Simulation summary

## TiFe₃Co₄ (Pmmm, No. 47)
r2SCAN + spin-orbit coupling results
magnetocrystalline anisotropy constant: 0.19 MJ/m³
magnetocrystalline energy: 0.016 meV per magnetic atom

## Li₂PaSnSe₄ (P2/m, No. 10)
r²SCAN results
cohesive energy per atom: 4.11 eV atom⁻¹
ρ_calc: 5.72 g/cm^3

## NaBi₂IrO₆ (P2₁/c, No. 14)
r²SCAN results
electric field gradient (EFG) Vzz at iridium nuclei: 3.51 ×10²¹ V/m²
Ir quadrupolar asymmetry parameter ηQ: 0.76
modulus of the iridium nuclear quadrupole coupling e²Qq/h: 69.3 MHz
maximum iridium nuclear quadrupole resonance (NQR) frequency: 37.8 MHz

## Sc₂NiPt (P4/mmm, No. 123)
r²SCAN results
electric field gradient (EFG) Vzz at platinum nuclei: 6.36 ×10²¹ V/m²
Pt quadrupolar asymmetry parameter ηQ: 0.00

## Ba₂AuZn₃ (Fmmm, No. 69)
r²SCAN results
electric field gradient (EFG) Vzz at gold nuclei: 30.0 ×10²¹ V/m²
Au quadrupolar asymmetry parameter ηQ: 0.09
modulus of the gold nuclear quadrupole coupling e²Qq/h: 396 MHz
maximum gold nuclear quadrupole resonance (NQR) frequency: 198 MHz

## Li₂IrO₃ (C2/c, No. 15)
r²SCAN results
me*: 13.00 m_0

## Ni₅Te (P-62m, No. 189)
r2SCAN + spin-orbit coupling results
magnetocrystalline anisotropy constant: -0.30 MJ/m³
magnetocrystalline energy: -0.044 meV per magnetic atom

## CuInTe₂(001)/InAs(100), lattice match 2
r2SCAN+rVV10 results
work of separation: 1.48 J/m²
interface dipole: -0.10 eV

## CoP₂O₇ (P2₁, No. 4)
r2SCAN+U shifted to the HSE06 gap results
n(589 nm) at 32° from c: 2.32
b-axis refractive index at 589 nm: 2.49
refractive index at 589 nm in a direction 15° from the a axis: 2.68

## La₆RuAu₂ (P2₁/c, No. 14), 197Au nuclear gamma resonance (NGR) spectrum
r²SCAN results
Au Mössbauer ΔEQ: 1.52 mm/s
electric field gradient (EFG) Vzz at gold nuclei: 12.5 ×10²¹ V/m²
Au quadrupolar asymmetry parameter ηQ: 0.99

## KRuCl6 (R-3)
r2SCAN + spin-orbit coupling results
orbital moment μL of Ru for spins parallel to the c axis: 0.022 Bohr magnetons
orbital moment μL of Cl for spins parallel to the c axis: 0.007 Bohr magnetons
ruthenium orbital moment m_orb for S ∥ a: 0.018 Bohr magnetons
chlorine orbital moment m_orb for S ∥ a: 0.006 Bohr magnetons

## AgFe(SeO4)2 (C2/m), at 300 K
r2SCAN+U results
lattice thermal diffusivity: 0.58 mm²/s
heat-capacity-weighted anharmonic linewidth-to-frequency ratio in percent: 4.5